Computed values

When C on N's site next to Mg on Al's site in wurtzite AlN in P63mc (charge +1, spin 1/2, about C1 symmetry, nucleus: Al with 3 N at 1.86 to 1.88 Å and 1 C at 1.93 Å, 1.93 Å from the atom with the most spin) is calculated with HSE06 (remark: this charge is never the stable one; the isotropic part lacks core polarization), the principal ²⁷Al hyperfine value (smallest in size) is -24.3 MHz, the principal ²⁷Al hyperfine value (middle in size) is -24.9 MHz and the principal ²⁷Al hyperfine value (largest in size) is -26.0 MHz.